Calculations on the (100) surface of Mg2Ga2Al3 [C2/m] (9.5 Å film) with DFT (PBEsol) yield a vacuum work function of 4.04 eV.
With HSE06 hybrid DFT, we obtain for the (10-10) surface of MoNi5 [P-62m] (11.3 Å film) a vacuum work function of 4.75 eV.
Calculations on a (001) slab of LaRuIn4 [Pmma, #51] (14.8 Å thick film) with r2SCAN meta-GGA yield a vacuum work function of 3.32 eV.
Calculations on the (110) surface of RuNi4 [I4/m] (7.9 Å film) with DFT-LDA yield a vacuum work function of 4.59 eV.
Calculations on a (100) slab of Nb6WPt [I4/mmm, #139] (11.4 Å thick film) with r2SCAN+SOC yield a vacuum work function of 4.41 eV.
Calculations on a (110) slab of pyrite-type GeN2 [Pa-3, #205] (9.9 Å thick film) with TPSS yield a vacuum work function of 4.95 eV.
With TM, we obtain for a (10-10) slab of Mg3IrCu2 [P-3m1, #164] (3.8 Å thick film) a vacuum work function of 3.13 eV.
With BEEF-vdW, we obtain for a (100) slab of Ir3Zn7 [C2/m, #12] (13.3 Å thick film) a vacuum work function of 4.97 eV.